Within r2SCAN+rVV10 with HSE06 band edges, SrZnO2(001) with an As(0001) overlayer (remark: this method failed a lab check: a barrier's change between two metals on one substrate) is found to have a Schottky barrier height for electrons of 1.82 eV and a Schottky barrier height for holes of 2.04 eV.
Within r2SCAN+rVV10 with HSE06 band edges, FeF2(110) with a PdCoO2(0001) overlayer (remark: this method failed a lab check: a barrier's change between two metals on one substrate) is found to have a Schottky barrier height for electrons of 2.16 eV and a Schottky barrier height for holes of 1.55 eV.
a Si3Ge(210) [diamond structure (310)]/CdSiAs2(110) junction was studied in r2SCAN+rVV10 with HSE06 band edges, where its VBO (Si3Ge − CdSiAs2) equals 0.604 eV and its CBO (Si3Ge − CdSiAs2) equals -0.0247 eV.
a SnWO4(110)/monoclinic BiVO4(110) junction was studied in r2SCAN+rVV10 with HSE06 band edges, where its VBO (SnWO4 − BiVO4) equals 1.21 eV and its CBO (SnWO4 − BiVO4) equals -0.154 eV.
Within r2SCAN+rVV10, the hexagonal BN(0001)/Ag3AsS3(11-20) interface is found to have a work of separation of 0.304 J/m², a d_min (film–substrate) of 3.09 Å and an interfacial dipole shift of -0.441 eV.
trigonal La2O3(0001) with a WC(10-10) overlayer was studied in r2SCAN+rVV10 with HSE06 band edges (remark: this method failed a lab check: a barrier's change between two metals on one substrate), where its Schottky barrier height for electrons equals 3.23 eV and its Schottky barrier height for holes equals 2.04 eV.
Within r2SCAN+rVV10, the Ni3S2(01-12)/NbBO4(100) interface (remark: this method failed a lab check: work of separation) is found to have a work of separation of 1.25 J/m².
Within r2SCAN+rVV10 with HSE06 band edges, Pm-3m TlCl(100) on Fm-3m SrO(100) is found to have a VBO (TlCl − SrO) of 0.313 eV and a CBO (TlCl − SrO) of -2.20 eV.